First-principles data

formula, system, method, remark, result
HfO2 in the tetragonal P42/nmc phase with 6.25% tin substitution on the cation sublattice, "clamped to the polar phase's (111) plane at 0% biaxial strain, in its own lowest orientation, one quasi-random Hf30Sn2O64 cell", r²SCAN+rVV10, "the tetragonal cell is distorted, and is tetragonal only on average", "mean Sn charge state from Bader partitioning, positive for electron loss 2.59 e; mean Hf charge state from Bader partitioning, positive for electron loss 2.74 e; mean O charge state from Bader partitioning, positive for electron loss -1.36 e"
tetragonal (P42/nmc) ZrO2 with Sn on 6.25% of the cation sites and uncompensated vacancies on 3.12% of the O sites, "stress-free, one quasi-random Zr30Sn2O62 cell", r²SCAN+rVV10, -, "mean Sn charge state from Bader partitioning, positive for electron loss 1.45 e; mean Zr charge state from Bader partitioning, positive for electron loss 2.69 e; mean O charge state from Bader partitioning, positive for electron loss -1.35 e"
non-polar orthorhombic (Pbcn) Hf0.5Zr0.5O2 with Sn on 6.25% of the cation sites and uncompensated vacancies on 3.12% of the O sites, "stress-free, one quasi-random Hf15Zr15Sn2O62 cell", r²SCAN+rVV10, -, "mean Sn charge state from Bader partitioning, positive for electron loss 1.59 e; mean Hf charge state from Bader partitioning, positive for electron loss 2.72 e; mean Zr charge state from Bader partitioning, positive for electron loss 2.68 e; mean O charge state from Bader partitioning, positive for electron loss -1.36 e"
"m-phase ZrO2 (P21/c), Sn dopant at 3.12% of cation sites, non-charge-compensated O vacancies at 3.12% of O sites", "stress-free, one quasi-random Zr31SnO62 cell", r²SCAN+rVV10, -, "mean Sn charge state from Bader partitioning, positive for electron loss 0.45 e; mean Zr charge state from Bader partitioning, positive for electron loss 2.67 e; mean O charge state from Bader partitioning, positive for electron loss -1.34 e"